First-principles data

Ba2SrF6 (Immm) by r²SCAN => mean electron effective mass 0.53 electron masses